First-principles data

## Sc2Sn5Ge (Amm2)
PET-MAD-S 1.6 (machine-learned potential) results
Hill-averaged shear modulus G_H: 21.45 GPa
Hill Young's modulus E_H: 57.32 GPa
highest zone-center phonon frequency of the computed cell: 223.0 cm^-1
ν (Hill average): 0.336
longitudinal wave velocity of the polycrystalline aggregate: 3.673 km/s
polycrystalline transverse sound velocity: 1.824 km/s

## Pt2NiIn4 (R-3m)
PET-OMat-S (machine-learned potential) results
Hill-averaged shear modulus G_H: 21.52 GPa
Hill Young's modulus E_H: 59.72 GPa
elastic modulus C11: 103.0 GPa
elastic modulus C12: 72.43 GPa
elastic modulus C13: 82.20 GPa
elastic modulus C33: 132.4 GPa

## Ni₂CoFe₂Mn (No. 123)
MACE-MPA-0 (machine-learned potential) results
Hill-averaged shear modulus G_H: 52.22 GPa
Hill Young's modulus E_H: 136.3 GPa
elastic modulus C11: 209.0 GPa
elastic modulus C12: 18.60 GPa
elastic modulus C13: 133.6 GPa
elastic modulus C33: 187.8 GPa

## Ga₄AlNP₄ (No. 1)
MACE-MPA-0+D3(BJ) (machine-learned potential) results
Hill-averaged shear modulus G_H: 44.05 GPa
Hill Young's modulus E_H: 114.0 GPa
highest zone-center phonon frequency of the computed cell: 532.7 cm^-1
mixing energy relative to Al₅NP₄ and Ga₅NP₄ in the I4̄ structure: -8.276 meV/atom
ν (Hill average): 0.294
Vickers hardness (empirical model): 6.652 GPa

## V₂BiYO₈ (No. 119)
PET-OMat-S+D3(BJ) (machine-learned potential) results
Hill-averaged shear modulus G_H: 42.20 GPa
Hill Young's modulus E_H: 113.9 GPa
mixing energy relative to BiVO₄ and YVO₄ in the I41/amd structure: 4.126 meV/atom
ν (Hill average): 0.350
longitudinal wave velocity of the polycrystalline aggregate: 5.926 km/s
polycrystalline transverse sound velocity: 2.848 km/s

## CdZnZr₄Mg₄ (No. 65)
MACE-MPA-0 (machine-learned potential) results
Hill-averaged shear modulus G_H: 28.20 GPa
Hill Young's modulus E_H: 73.46 GPa
highest zone-center phonon frequency of the computed cell: 238.6 cm^-1
mixing energy relative to Mg₂Zr₂Zn and Mg₂Zr₂Cd in the I4/mmm structure: 14.31 meV/atom
ν (Hill average): 0.302
longitudinal wave velocity of the polycrystalline aggregate: 4.462 km/s

## Al₃NiCo₄ (No. 65)
SevenNet-0 (machine-learned potential) results
Hill-averaged shear modulus G_H: 72.90 GPa
Hill Young's modulus E_H: 189.4 GPa
highest zone-center phonon frequency of the computed cell: 344.3 cm^-1
ν (Hill average): 0.299
longitudinal wave velocity of the polycrystalline aggregate: 6.129 km/s
polycrystalline transverse sound velocity: 3.280 km/s

## Cu4Zn4Al (I4/mmm)
PET-MAD-S 1.6 (machine-learned potential) results
Hill-averaged shear modulus G_H: 40.34 GPa
Hill Young's modulus E_H: 108.1 GPa
elastic modulus C11: 202.7 GPa
elastic modulus C12: 44.02 GPa
elastic modulus C13: 95.30 GPa
elastic modulus C33: 141.8 GPa